## the reaction cyclo[BBB]* → BBB* on Ru(0001)
RPBE//rev-vdW-DF2 results
remark: not checked against measurements
energy change of the surface reaction, each species adsorbed on its own: -0.86 eV